DFT results

| formula | symmetry | case | measured | functional | result |
|---|---|---|---|---|---|
| Li5TiP3 | Imm2 | - | - | an independent-particle absorption spectrum (r2SCAN+rVV10, shifted to HSE06's gap) | electronic contribution to the relative permittivity at the independent-particle level 7.61; IPA birefringence Δn(0) in the static limit 0.204; static refractive index in the independent-particle approximation 2.76; variation of the optical absorption onset with polarisation 0.13 eV; theoretical energy of the absorption threshold above the fundamental gap 0.48 eV |
| B2Lu2Na2O10Te | P21/c, no. 14 | - | - | r2SCAN with independent particles and HSE06's gap | electronic contribution to the relative permittivity at the independent-particle level 3.15; Vd 51.7; variation of the optical absorption onset with polarisation 0.16 eV; absorption coefficient at 589 nm 0.00 per μm |
| LiNa2Sb | P63/mmc, no. 194 | - | - | r2SCAN with independent particles and r2SCAN's gap | electronic contribution to the relative permittivity at the independent-particle level 7.23; variation of the optical absorption onset with polarisation 0.58 eV |
| Na2O2Sn | P212121, no. 19 | - | - | r2SCAN+rVV10 with independent particles and HSE06's gap | electronic contribution to the relative permittivity at the independent-particle level 4.07; Vd 9.2; variation of the optical absorption onset with polarisation 0.14 eV; theoretical maximum solar cell efficiency for a film 500 nm thick 2.6 %; absorption coefficient at 589 nm 0.00 per μm |
| CsF6Ta | R-3, no. 148 | gap: HSE06, wavelength: 589, thickness: 500 | - | r2SCAN with independent particles and HSE06's gap | electronic contribution to the relative permittivity at the independent-particle level 2.23 |
| Ca2Sn3Te5 | I4/mmm, no. 139 | gap: own, wavelength: 589, thickness: 500 | - | r2SCAN+rVV10 with independent particles and r2SCAN+rVV10's gap | electronic contribution to the relative permittivity at the independent-particle level 25.43 |
| GaS | C2/m, no. 12 | gap: HSE06, wavelength: 589, thickness: 500 | GaS (hexagonal, P63/mmc): electronic permittivity = 6.7 (in the basal plane) | r2SCAN+rVV10 with independent particles and HSE06's gap | electronic contribution to the relative permittivity at the independent-particle level 5.97 |
| Cs3AsO4 | I-42m | gap: HSE06, wavelength: 589, thickness: 500 | - | r2SCAN with independent particles and HSE06's gap | electronic contribution to the relative permittivity at the independent-particle level 2.76 |